* non-resonant production of the Sn⁺/Cl⁻ ion pair by electron impact on gaseous SnCl: CCSD(T)//ωB97X-D3(BJ) (remark: not checked against measurements) thermodynamic threshold (T = 0 K) 7.41 eV
* lone Ag adatom at an A-type step edge on the Ag(111) surface: transition-state theory on r²SCAN+rVV10 (remark: this method missed its lab check on barriers) edge-diffusion jump rate per path along the base of the step at 25 °C 4.3e+07 s⁻¹, edge-diffusion jump rate per path along the base of the step at 100 °C 3.9e+08 s⁻¹, edge-diffusion jump rate per path along the base of the step at 250 °C 4.9e+09 s⁻¹, edge-diffusion jump rate per path along the base of the step at 400 °C 2e+10 s⁻¹
* bare Ru(0001), C atom (bonded to 3 H and C) of intact adsorbed acetylacetone (enol), coverage 0.99 per nm²: r²SCAN+rVV10 C-H bond length (min) 1.09 Å, maximum bond distance r_max(C–H) 1.11 Å, bonded C–C distance 1.50 Å, perpendicular height above the outermost heavy atom of the adsorbate-free substrate 2.7 Å
* HfN in Fm-3m, in tension along [100], other stresses relaxed: DFT-r2SCAN (remark: past the first instability in r2SCAN) tensile Cauchy stress σ at a strain of 8.8% 30.4 GPa, tensile Cauchy stress σ at a strain of 10% 31.0 GPa, tensile Cauchy stress σ at a strain of 11% 31.1 GPa, tensile Cauchy stress σ at a strain of 12.5% 30.8 GPa, tensile Cauchy stress σ at a strain of 15% 29.9 GPa
* SiO2 (amorphous, free surface OH: 1.4 nm⁻²), etch step (*O)3SiF + HF(g) + H2O(g) → (*O)2SiF2 + *OH + H2O(g) (HF breaking the Si-O back bond, with H2O as the proton's relay), at the Si that starts bonded to F at 1.58, O at 1.62, O at 1.64 and O at 1.66 Å, whose 1.66 Å bond breaks, 1.45 nm² cell: RPBE//r²SCAN+rVV10 (remark: r2SCAN+rVV10 missed its lab check on barriers; one patch of a glass that a learned potential made; one site of one small amorphous model; the surface is metastable, as it has a lower form) ΔE‡ measured from the separated reactants 0.40 eV, energy barrier for the back reaction from the adsorbed product complex 1.76 eV
* the gas-phase dissociative electron attachment e⁻ + Ti(SH)2 → Ti(SH) + SH⁻: B2GP-PLYP-D3(BJ)//ωB97X-D3(BJ) (remark: not checked against measurements) thermodynamic threshold (T = 0 K) 1.59 eV
* interstitial Mg atom in hydrogenated amorphous silicon containing 10 at.% hydrogen, charge +1, Fermi level at mid-gap, mean over cells' lowest sites: DD-PBE0 on r²SCAN geometries (remark: not checked against measurements; a learned potential made the glass; charge or spin leaves the guest in some cells; the glass settled further in some cells) solution energy (atomic Mg reference) -1.18 eV
* amorphous phase of In-Ga-Zn-O with 3:1:1 cation stoichiometry, Ga atom (with a share of the trapped electrons; neighbours O at 1.83, 1.85 and 1.90 Å; nearest metal In at 2.64 Å; 2.47 Å from the defect) at an O vacancy holding one H (charge -1; as H on metal; the missing O was bonded to 2 In and 2 Zn; nearest metals Zn at 2.0 Å, In at 2.3 Å, In at 2.4 Å, Ga at 2.5 Å and Zn at 2.6 Å): DFT-r2SCAN (remark: such values missed their lab check; a learned potential made the glass; it may ionize in a larger cell; metals trap two of the electrons, and in HSE06 such forms are almost never as stable as charge +1) ⁷¹Ga quadrupole coupling C_Q (eQV_zz/h) 16.6 MHz, electric field gradient asymmetry parameter 0.51
* gaseous AlH2(OtBu), name: (tert-butoxo)dihydridoaluminium: ωB97M-V//ωB97X-D3(BJ) O 2p component of the MO emptied upon vertical ionization 47 %, C 2p component of the MO emptied upon vertical ionization 24 %, H 1s component of the MO emptied upon vertical ionization 23 %, RMS radius of the vertically ionized orbital 2.0 Å
* sodium interstitial in amorphous TiSi2O6, charge +1, mean over cells: RPA on r²SCAN's orbitals (remark: not checked against measurements; a learned potential made the glass; from 1 of 2 cells) correction to the r2SCAN migration barrier, 10 Å from the minimum-energy site -0.10 eV
* melt-quenched amorphous InGaZnO4 (quench rate 3 K/ps), O atom (bonded to 1 In, 1 Ga and 2 Zn; 2.95 Å from the defect) at an O vacancy holding one H (charge +1; as H on metal; the missing O was bonded to 1 In, 1 Ga and 2 Zn; nearest metals Zn at 1.8 Å, In at 2.2 Å, Zn at 2.3 Å, Zn at 3.0 Å and Ga at 3.1 Å): DFT-r2SCAN (remark: such values missed their lab check; a learned potential made the glass) ¹⁷O QCC (C_Q) -1.91 MHz, electric field gradient asymmetry parameter 0.78
* gas-phase dissociative electron attachment e⁻ + CuCp(C2H4) → Cu(C2H4)⁻ (as loosely held pieces) + Cp: ωB97M-V//ωB97X-D3(BJ) (remark: not checked against measurements) thermodynamic threshold (T = 0 K) 2.80 eV